First-principles data

Within r²SCAN, ytterbium bromide (YbBr2) [P42/mnm, no. 136] is found to have a net magnetic moment μ of 0.0 μ_B/atom.

LiSrAlSb2 [P3m1] was studied in r2SCAN+rVV10, where its net magnetic moment μ equals 0.0 μ_B/atom.